rhombohedral Na$_2$LaInI$_6$ (R3) by r²SCAN+rVV10 -> field gradient Vzz (La) 0.131 ×10²¹ V/m², field gradient's asymmetry (La) 0.00, quadrupole coupling size (La) 0.652 MHz, highest NQR line (La) 0.140 MHz, field gradient Vzz (In) 1.27 ×10²¹ V/m², field gradient's asymmetry (In) 0.00
monoclinic Sr$_8$IrAg$_2$ (C2/m) by r²SCAN+rVV10 -> net magnetic moment 0.1 μB per atom
monoclinic WO(PO$_4$) (C2/c) by r²SCAN+U -> elastic constant (C44) 38.3 GPa, elastic constant (C55) 155 GPa, elastic constant (C66) 42.4 GPa, elastic constant (C15) 75.5 GPa, elastic constant (C25) -3.3 GPa, elastic constant (C35) -62.3 GPa
NiCuH (P4/mmm) by HSE06 hybrid DFT -> calculated band gap 0.0 eV
monoclinic CuAg$_5$ (Cm) by r2SCAN meta-GGA -> resistivity times mean free path along worst axis 9.71 ×10⁻¹⁶ Ω m²
Li4UF8 (#62) by r²SCAN+U -> elastic constant (C44) 35.6 GPa, elastic constant (C55) 27.9 GPa, elastic constant (C66) 42.0 GPa
triclinic C$_{24}$H$_{38}$Br$_2$NiO$_2$P$_2$ (P$\bar{1}$) by r²SCAN+rVV10 -> field gradient Vzz (O) 16.2 ×10²¹ V/m², field gradient's asymmetry (O) 0.59, quadrupole coupling size (O) 10.0 MHz, highest NQR line (O) 2.85 MHz, field gradient Vzz (Br) 40.3 ×10²¹ V/m², field gradient's asymmetry (Br) 0.22
orthorhombic Ti$_6$VIr$_5$ (Cmmm) by r2SCAN meta-GGA -> mean Bader charge (Ti) 1.44 e, mean Bader charge (V) 0.14 e, mean Bader charge (Ir) -1.76 e
rhombohedral Li$_3$VO$_4$·6H$_2$O (R3) by r2SCAN meta-GGA -> formation energy -1.5 eV per atom
orthorhombic WNi$_2$Pt (Pnma) by r2SCAN meta-GGA -> calculated band gap with spin-orbit coupling 0.00 eV
tetragonal Cu$_5$SnGe (P4/mmm) by r2SCAN meta-GGA -> nearest neighbours (Cu–Ge) 2.42 Å, nearest neighbours (Cu–Cu) 2.67 Å, nearest neighbours (Cu–Sn) 2.67 Å
orthorhombic Ti$_2$Pd$_3$Pt (Cmmm) by r2SCAN meta-GGA -> resistivity times mean free path along worst axis 28.5 ×10⁻¹⁶ Ω m², spin polarisation of current 2 %